We ran PBEsol+D3(BJ) on a neutral vacant Si site (Va_Si) (4-fold site) in Si4N4SO [Cm] (30 atoms/cell) and found that its computed width of the largest electronic gap close to E_F is 3.718 eV. When a (010) film of PbCO3 (about 8 Å thick) is calculated with PBEsol, the lattice parameter a is 6.067 angstrom, the b is 8.480 angstrom, the mean nearest-neighbor separation is 1.520 angstrom and the vertical height h between the lowest and highest atoms is 7.291 angstrom.